Simulation summary

γ-tellurium(IV) oxide, -3.6% strain applied along the [100] axis by r²SCAN -> static permittivity 16.2 [observed: unstrained TeO2 (P41212): static permittivity 23.4 (single crystal, 298 K)]
cubic Fe$_3$V [Pm$\bar{3}$m, cubic], +0.5% strain applied along the [111] axis by r²SCAN (remark: doubtful) -> density of states within about 0.2 eV of the Fermi level 0.851 states/eV per atom, mean Fermi velocity 2.357 10⁵ m/s, spin polarisation near the Fermi level -92.85 %, largest spin moment on one atom 2.394 μB, energy relative to the unstrained cell -1.499 meV/atom, uniaxial stress, positive in tension -4.515 GPa
orthorhombic GaAu$_3$Ba$_2$ [Pmm2, orthorhombic] by PET-OMAD-S (machine-learned potential) -> energy of formation -0.63 eV per atom
orthorhombic NiGe [Pnma], +3% uniaxial strain along [010], other dimensions held by LDA -> density of states within about 0.2 eV of the Fermi level 0.348 states/eV per atom
HfTi5Mo2Ga4 [C2/m], +0.8% biaxial strain in the (001) plane by PBEsol -> lowest optical phonon at the zone centre (negative if imaginary) 83.76 cm⁻¹
orthorhombic PtMo [Pmma, orthorhombic] by PBEsol -> density of states within about 0.2 eV of the Fermi level 0.716 states/eV per atom, mean Fermi velocity 3.766 10⁵ m/s, shear modulus (Hill average) 156.5 GPa, Young's modulus (Hill average) 401.3 GPa, Poisson's ratio (Hill average) 0.282, longitudinal speed of sound in a polycrystal 5.633 km/s
cubic AlAuYLi [F$\bar{4}$3m, cubic] by HSE06 (remark: doubtful: it includes the strain energy of another functional's geometry) -> energy of formation -0.68 eV per atom
MgCdVO4 [Cm] by HSE06 -> largest spin moment on one atom 0.844 μB
orthorhombic Sn$_2$CaSe$_3$ [Immm, orthorhombic], shear strain of +2.25% between the [001] and [010] directions by LDA (remark: without LO-TO splitting) -> top optical phonon 197 cm⁻¹
tetragonal Li$_3$SbTe$_4$ [I$\bar{4}$2m, tetragonal] by AM05 -> volume 32.4 Å³ per atom
tetragonal ZnSr$_2$O$_2$ClBr [I4mm, tetragonal] by LDA (remark: doubtful: it includes the strain energy of another functional's geometry) -> energy of formation -2.52 eV per atom
rhombohedral CuNa$_5$Sb$_2$ [R$\bar{3}$m, rhombohedral] by CAM-B3LYP -> calculated smallest direct gap 3.945 eV